First-principles data

formula; space group; theory; Debye temperature ΘD from the average sound velocity [K]; lab value
gallium phosphide; P4₂/mnm; PBEsol; 370.5; GaP (zincblende, F-43m): Debye temperature 456 K
KTlS; P3m1; LDA; 154.7; -
CsLiCdS₂; I4̄m2; PBEsol; 225.6; -
Sc₄PSb₃; Cmmm; r²SCAN; 344.3; -
ScWO₄; Cmmm; PBEsol; 522.2; -
ZrNbMoPd; F4̄3m; PBEsol; 343.6; -
Co₂NiAl₃; C2/m; HSE06; 588.4; -
MgO; Cmc21; PET-OMAD-S (machine-learned potential); 562.5; MgO (Fm-3m): Debye temperature 940 K
NaLi2LaP2; P-3m1; PBEsol; 439.7; -
In₂Al₄N₅P; P3m1; HSE06; 538.9; -
Na2AcYS4; P2/m; PBEsol; 283.1; -
Sr₂ZnO₂Cl₂; I4/mmm; HISS; 359.5; -
InPtPd₂; P4/mmm; SOGGA11; 258.2; -
PdCu₂In; P4/mmm; r²SCAN; 290.4; -
Zn₈Se₅Te₃; P3m1; PBEsol; 248.2; -
MgHg₂Se₃; Cmc2₁; PBEsol; 160.1; -
Hg2Zn4S5Se; R3m; PBEsol; 249.8; -
Li₂SrTiO₄; I4̄2m; LDA+U; 502.7; -
Cu₂GaBSe₄; I4̄; PBEsol; 324.9; -
TiPtNi₂; P4/mmm; PBEsol; 454.1; -
CsZnAs; P6̄m2; PBEsol; 220.3; -
Ca4SiGeO8; F222; MACE-MPA-0 (machine-learned potential); 510.6; -
Sr₂HfTe₄; Pbam; PBEsol; 179.5; -
TaNb2Ru; F-43m; PBEsol; 374.8; -
CaCdSe₂; P4/mmm; PBEsol; 273.1; -
MgY₂Sc; P4/mmm; HSE06; 288.6; -
Pb2Si3; C2/m; PBEsol; 239.2; -
NbCr3C4; Pm-3m; SevenNet-0 (machine-learned potential); 395.4; -
Co₅NiAl₂; I4/mmm; PET-OMat-S (machine-learned potential); 365.0; -
K₂AlInTe₄; I4̄2m; PBEsol; 167.6; -
In₅PAs₂Sb₂; Imm2; PBEsol; 225.6; -
CaHfN₂; I4̄2d; PBEsol; 273.1; -